Y5GeSe4 in I4/m; r2SCAN; nearest neighbours (Y–Ge): 2.81 Å; nearest neighbours (Y–Se): 2.89 Å
C14H24N6O12S2Zn in P-1; r2SCAN+rVV10 shifted to the HSE06 gap; refractive index at 589 nm (at 51° from a): 1.57; refractive index at 589 nm (at 39° from a): 1.85; refractive index at 589 nm (at 35° from b): 2.11
In6Pd in P4/mmm; r2SCAN; field gradient Vzz (Pd): -0.94 ×10²¹ V/m²; field gradient's asymmetry (Pd): 0.00; quadrupole coupling size (Pd): 14.9 MHz; highest NQR line (Pd): 4.48 MHz
ZnSr3O4 in Cmmm; r2SCAN; density: 5.24 g/cm³
Au7Sr3Ge4 in Imm2; r2SCAN; nearest neighbours (Au–Ge): 2.59 Å; nearest neighbours (Ge–Ge): 2.66 Å; nearest neighbours (Au–Au): 2.80 Å; nearest neighbours (Sr–Au): 3.12 Å; nearest neighbours (Sr–Ge): 3.21 Å
ErNaSi2O6 in C2/c; r2SCAN; electron mass (at 8° from c): 0.44 m_e; electron mass (across that direction): 0.47 m_e
YAsSe in I4/mmm; r2SCAN; wavelength (dip in reflectance): 480 nm; reflectance (dip in reflectance): 21 %
Al4Ru5Ge in P4/mmm; r2SCAN; reflectance (450 nm): 39 %; reflectance (550 nm): 26 %; reflectance (633 nm): 29 %; reflectance (650 nm): 35 %
NbSrRbSe4 in P2_1/m; HSE06; calculated band gap: 2.4 eV
C14H16Cl2GaNP2S2 in P-1; r2SCAN+rVV10; electrons per atom (filled shells, Ga 4p): 1.1; band centre from the valence band top (filled shells, Ga 4p): -2.98 eV; electrons per atom (filled shells, C 2p): 3.0; band centre from the valence band top (filled shells, C 2p): -3.98 eV; electrons per atom (filled shells, P 3p): 1.8; band centre from the valence band top (filled shells, P 3p): -4.86 eV
GaAu8Si2 in C2/m; r2SCAN; mean Bader charge (Au): -0.35 e; mean Bader charge (Ga): 0.78 e; mean Bader charge (Si): 1.00 e
Mn2NaCs3Cl9 in P-3m1; r2SCAN+U+rVV10; energy of formation: -1.9 eV/atom
FeMg4O5 in P-1; HSE06; sizes of the largest moments within atomic spheres (Fe): 3.46 μB
Ca2Sr5 in C2/m; r2SCAN; resistivity times mean free path along worst axis: 30.9 ×10⁻¹⁶ Ω m²; spin polarisation of current: 8 %
Al6Au3Sr2 in P-62m; r2SCAN; calculated band gap with spin-orbit coupling: 0.00 eV
AuZrB in Cmcm; r2SCAN; permittivity at 633 nm (ε1): 3.1; permittivity at 633 nm (ε2): 19
Au5Cu5Mn2 in C2/m; r2SCAN; mean Bader basin volume (Mn): 10.9 Å³; mean Bader basin volume (Cu): 11.9 Å³; mean Bader basin volume (Au): 19.0 Å³
MnNa2RbS4 in I-42m; r2SCAN+rVV10; volume: 26 Å³/atom
BiMgCrO5 in P21/c; HSE06; sizes of the largest moments within atomic spheres (Cr): 0.78 μB
PbK2Cl8 in C2/m; r2SCAN+rVV10 shifted to the HSE06 gap; onset of direct absorption at 1 per μm: 2.88 eV; calculated onset above band gap: 0.10 eV; onset of direct absorption at 10 per μm: 3.03 eV; direct absorption at 589 nm: 0.00 per μm; efficiency of an ideal solar cell 0.5 μm thick by direct absorption: 5.6 %
SrRh4P2 in P42/mnm; r2SCAN; nearest neighbours (Rh–P): 2.41 Å; nearest neighbours (Sr–P): 2.93 Å
La8As3SeS4 in R-3m; r2SCAN+rVV10; width of hyperbolic range: 0.00 eV; mean interband ε2 from 800 to 2500 nm: 3.0
AlBiAg2Se4 in Pmn2_1; r2SCAN+rVV10; mean Bader charge (Ag): 0.33 e; mean Bader charge (Bi): 1.13 e; mean Bader charge (Al): 2.22 e; mean Bader charge (Se): -1.00 e
InYSe3 in R3m; r2SCAN+rVV10; calculated least direct gap: 1.07 eV